Computed values

1. Y4CuAu3 (space group Pmm2): r2SCAN Y 4d PDOS at EF (states/eV/Y atom) 0.99, Cu 3d PDOS at EF (states/eV/Cu atom) 0.051, Au 5d PDOS at EF (states/eV/Au atom) 0.044
2. LaTaN2S (space group P4mm, no. 99): r2SCAN effective mass of electrons in the (001) plane 1.4 mₑ, electron effective mass along c 0.21 mₑ